First-principles data

When the reaction Si-H + CH3OH → Si-OCH3 + H2 of one molecule with one Si-H bond in silicon (amorphous, hydrogenated, 10 at.% H, cell formula H12Si108) (scissile Si–H bond of 1.5 Å, picked for low TS energy, attacked Si bound to H at 1.50 Å and Si at 2.32, 2.36, 2.37 Å, leaving H bound to 1 Si) is calculated with r²SCAN+rVV10 (remark: a learned potential made the glass; some cells of the glass have a lower form), the transition-state ΔZPE with respect to the free molecule and the bare glass is -0.09 eV and the ZPE correction to the reaction energy (relative to the free gas and the empty glass, by-product removed to the gas phase) is -0.17 eV.
When the etch step (*N)2(*NH)SiF + Cl(g) → (*N)2SiClF + *NH• (Cl• breaking the Si-N back bond (to *NH), from the Si side) on β-Si3N4(0001) facet functionalized with F at 6.0/nm² and NH at 6.0/nm² (surface unit cell of 1.50 nm²) is calculated with r²SCAN+rVV10 (remark: the saddle covers only a later part of the step; the saddle may be that of another motion; without the halogen atom's spin-orbit coupling), the ΔZPE‡ (separated reactants → TS) is -0.05 eV.
We ran r²SCAN+rVV10 on the reaction Si-O + HBr → Si-Br + H-O of one molecule with one Si-O bond in amorphous SiOCN with 11% H (modelled as Si40O40N18C10H14) (at one 1.67 Å bond picked for a low product, with the attacked Si bonded to 3 O and 1 C, and the leaving O to 2 Si at an angle of 153° to the bond) (remark: the glass is a bond-switching model; rough, as the saddle's unstable mode wasn't resolved) and found that its transition-state ΔZPE with respect to the free molecule and the bare glass is 0.07 eV.
We ran r²SCAN+rVV10 on the reaction Si-Si + H2 → Si-H + H-Si of one molecule with one Si-Si bond in amorphous Si52N56H16 (a model of Si-rich SiN:H at 13 at.% H concentration) (one 2.37 Å Si–Si bond chosen for a low-energy product, attacked Si bonded to 3 N and 1 Si, leaving Si bonded to 3 N and 1 Si at 98°, 98° and 117° to the bond) (remark: the glass is a bond-switching model; the highest of 2 saddles) and found that its transition-state ΔZPE with respect to the free molecule and the bare glass is 0.24 eV.